Simulation summary

At the PBE level, Fe in I4/mmm (-1% biaxial strain in the (001) plane) shows a lattice constant a of 2.406 Å, a lattice constant c of 3.731 Å, a density of 8.586 g/cm³, a mean distance to the nearest neighbour of 2.406 Å, a shortest distance from Fe to its first shell of neighbours of 2.406 Å and a longest distance from Fe to its first shell of neighbours of 2.525 Å. Experiment gives unstrained Fe (bc cubic, Im-3m) a density of 7.86 g/cm³ (293 K). At the PBEsol level, orthorhombic V3HfSi8 in Amm2, #38 (-1.5% uniaxial strain along [001]) shows a lattice constant a of 7.199 Å, a lattice constant b of 3.469 Å, a lattice constant c of 12.92 Å, a density of 5.722 g/cm³, a mean distance to the nearest neighbour of 2.461 Å and a shortest distance from Hf to its first shell of neighbours of 2.628 Å. At the PBE level, Cs4ClBr3 in Cmmm (-1.5% biaxial strain in the (001) plane) shows a longest distance from Cl to its first shell of neighbours of 3.684 Å and a strain normal to the (001) plane of 0.595 %. At the SCAN level, rock-salt TiN in Fm-3m shows a density of states within about 0.2 eV of the Fermi level of 0.405 states/eV per atom. At the r2SCAN+rVV10 level, alpha-molybdenum ditelluride (+1.5% uniaxial strain along [11-20]) shows an energy relative to the unstrained cell of 1.936 meV/atom and a uniaxial stress, positive in tension of 1.652 GPa. According to HSE06@PBE, a 2D sheet of Bi2SrTe4 has a calculated band gap of 1.72 eV. According to vdW-DF-cx, rhombohedral NiCoSi4 in R-3m, #166 (+3% biaxial strain in the (0001) plane) has a volume of 13.5 Å³/atom. According to MEAM (force field), tetragonal Ni6FeMn in P4/mmm, #123 (+3% uniaxial strain along [001], other dimensions held) has an energy relative to the unstrained cell of 7.551 meV/atom and a uniaxial stress, positive in tension of 6.962 GPa. According to optB88-vdW, trigonal ordered Cd0.5Hg0.5S0.5Se0.5 in P3m1, #156 (remark: without LO-TO splitting) has a highest zone-center phonon frequency of 242 cm-1. According to LAK, hexagonal CeH3O3 in P6_3/m, #176 has a net magnetic moment of 0.14 μB/atom. According to PBE, orthorhombic NbZrSi2 in Pmmm, #47 (at 10 GPa) has a lowest optical phonon at the zone centre (negative if imaginary) of 67.35 cm⁻¹. At the PET-OMat-S (machine-learned potential) level, tetragonal Co6TaTi in P4/mmm, #123 shows a volume of 11.7 Å³/atom.